ZrO₂ in the tetragonal P42/nmc phase with 3.12% barium and 6.25% tantalum substitution on the cation sublattice (zero pressure, one Zr₂₉Ta₂BaO₆₄ SQS) was studied in LDA (remark: the same calculation in r2SCAN+rVV10 missed its lab check), where its energy difference from the polar Pca2_1 phase, E − E(Pca2_1) equals 2.4 meV per formula unit.
A Hf–Hf defect pair (Hf_{Al}–Hf_{Al}) in alpha-Al₂O₃ (charge +1, spin 1/2, about D3 symmetry, nucleus: Hf with 6 O at 2.01 to 2.15 Å, part of the defect and with the most spin, mean of 2 alike) was studied in HSE06 (remark: hardly checked against measurements for such a metal; the orbital term is left out, and may be large; the isotropic part lacks core polarization), where its ¹⁷⁷Hf principal hyperfine coupling constant (smallest in magnitude) equals 14.8 MHz, its ¹⁷⁷Hf principal hyperfine coupling constant (middle by magnitude) equals 14.8 MHz and its largest-magnitude principal value of the ¹⁷⁷Hf hyperfine tensor equals 30.5 MHz.
A Si–vacancy defect pair (Si_{Hf}–V_{O}) in ordered Hf₀.₅Zr₀.₅O₂ (#7) (polar orthorhombic phase, Hf and Zr in alternate (001) planes, charge +1, spin 1/2, on the O site with 2 Hf and 2 Zr at a mean 2.19 Å, about C1 symmetry, nucleus: O with 2 Zr at 2.03 to 2.18 Å and 1 Hf at 2.09 Å, 3.5 Å from the atom with the most spin) was studied in PBEsol on HSE06 geometries (remark: this charge is never the stable one), where its isotropic ¹⁷O hyperfine constant A_iso equals -4.25 MHz, its ¹⁷O anisotropic HFCC A_aniso (A∥ = A_iso + 2A_aniso) equals -2.51 MHz, its ¹⁷O quadrupolar coupling constant C_Q equals 1.57 MHz and its atomic spin population (Voronoi partitioning) equals 0.031 electrons.
Co_Si at the coincidence-site interface between C54 TiSi₂(001) and 3C-SiC(111) terminated by Si (interfacial area of 0.59 nm² per solute, 3:7 surface-cell matching, rotated 10.7°, strains of 1.6% and 1% applied to SiC, a the shortest and c the longest lattice axis) was studied in r2SCAN (remark: this method missed its lab check; an idealized interface, with no sites tried inside the SiC), where its effect of solute on work of separation, per solute atom, Rice-Wang (positive = cohesion-enhancing, negative = embrittling), TiSi₂-side fracture surface carrying the solute equals 0.09 eV and its solute-induced change in the work of separation per unit area, with the solute left on the TiSi₂ fracture surface equals 0.02 J/m2.
Within RPBE//rev-vdW-DF2, HCN/Ni₂Al₃(101̄1) (Al-terminated) (remark: the same calculation in rev-vdW-DF2 missed its lab check) is found to have an adsorption energy E_ads (negative = bound) of -1.73 eV and a ΔE_form with CH₄, NH₃ and H₂ gases as the energy reference of 1.47 eV.
Within RPBE//r2SCAN+rVV10, a rearranged form of fluorinated wurtzite ZnO(10-10), with F, after adsorbing 1.5 HF per nm² (1.34 nm² cell) (remark: a rebuilt layer, which a real surface needn't reach) is found to have a vacuum potential energy step change from the unmodified surface, relative to the deep-slab potential of -0.23 eV.
Within r2SCAN, a Ga–vacancy defect pair (Ga_{Si}–V_{C}) in 4H-SiC (ground-state configuration in each charge state) (remark: not checked against measurements) is found to have a lowest principal value of the force dipole tensor at defect charge q = 0 (positive when it dilates the crystal) of -2.8 eV, a second-largest principal component of the elastic dipole tensor for charge state 0 (positive if the defect expands the lattice) of -1.6 eV and a maximum eigenvalue of the elastic dipole tensor P_ij for q = 0 (positive = expansive) of 12.8 eV.
the surface reaction CH₃CH₂OH_ads → CH₃CHOH_ads + H_ads on Ru(0001) with 11.8 × 10¹⁴ cm⁻² of preadsorbed F (1.02 nm² surface supercell) was studied in r2SCAN+rVV10//rev-vdW-DF2 (remark: the same calculation in rev-vdW-DF2 missed its lab check on clean surfaces' barriers; any barrier to entering the layer is left out), where its E_TS − E(gas-phase reactant) equals -0.04 eV.